First-principles data

- WIr, (100) film, about 11 Å thick, with Rh for the outermost Ir: DFT-r2SCAN work function 4.85 eV